## Rh(100) surface carrying 10.5 adsorbed fluorine atoms per nm², with no termination before adsorption, 1.15 nm² cell
r2SCAN+rVV10 results
remark: its electronic state is in doubt
number of back bonds broken in the simulation cell: 0

## diamond(111), with one H on each top C atom, after replacing 4.6 H per nm² by F, 0.88 nm² cell
r2SCAN+rVV10 results
number of back bonds broken in the simulation cell: 0